Calculated properties

- LiZn₂SbSe₄ [I4̄2m]: DFT-PBEsol formation energy per atom -0.5 eV/atom
- intermetallic Co₆RuNi [Pmm2]: DFT-r2SCAN net magnetic moment μ 1.5 μB/atom